Calculated properties

## CsTaCl₆ (C2/c, No. 15)
G0W0 from r2SCAN, before the exciton results
calculated G0W0 band gap without excitonic effects: 5.25 eV

## Ca2MgP2 (Pnma)
G0W0 from r2SCAN, before the exciton results
calculated G0W0 band gap without excitonic effects: 2.61 eV

## RbKLiAlF₆ (F4̄3m, No. 216)
G0W0 from r2SCAN, before the exciton results
calculated G0W0 band gap without excitonic effects: 12.80 eV

## ordered Zr₀.₅Ti₀.₅NCl (P2₁/m, No. 11)
G0W0 from r2SCAN, before the exciton results
calculated G0W0 band gap without excitonic effects: 2.34 eV

## KAl(SO4)2 (P-3m1)
G0W0 from r2SCAN, before the exciton results
calculated G0W0 band gap without excitonic effects: 9.74 eV

## (NH4)2(Br2)Br2 (I4/mmm)
G0W0 from r2SCAN, before the exciton results
calculated G0W0 band gap without excitonic effects: 3.60 eV

## Sr₂PCl (R3̄m, No. 166)
G0W0 from r2SCAN, before the exciton results
calculated G0W0 band gap without excitonic effects: 2.85 eV

## layered LiCoO₂ (R3̄m, No. 166)
G0W0 from r2SCAN, before the exciton results
calculated G0W0 band gap without excitonic effects: 2.95 eV

## Sr2H3Cl (P-3m1)
G0W0 from r2SCAN, before the exciton results
calculated G0W0 band gap without excitonic effects: 4.08 eV

## ordered Ba₁.₅Ca₀.₅PCl (Cm, No. 8)
G0W0 from r2SCAN, before the exciton results
calculated G0W0 band gap without excitonic effects: 2.37 eV

## Fr2GeH6 (Fm-3m)
G0W0 from r2SCAN, before the exciton results
calculated G0W0 band gap without excitonic effects: 3.48 eV

## KMgBr₃ (Pnma, No. 62)
G0W0 from r2SCAN, before the exciton results
calculated G0W0 band gap without excitonic effects: 6.37 eV

## K₃Ta(O₂)₄ (I4̄2m, No. 121)
G0W0 from r2SCAN, before the exciton results
calculated G0W0 band gap without excitonic effects: 6.83 eV

## Cs₂ThCl₆ (P3̄m1, No. 164)
G0W0 from r2SCAN, before the exciton results
calculated G0W0 band gap without excitonic effects: 7.91 eV

## LiAlS₂ (Pmc2₁, No. 26)
G0W0 from r2SCAN, before the exciton results
calculated G0W0 band gap without excitonic effects: 5.44 eV

## Ca2NCl (R-3m)
G0W0 from r2SCAN, before the exciton results
calculated G0W0 band gap without excitonic effects: 4.19 eV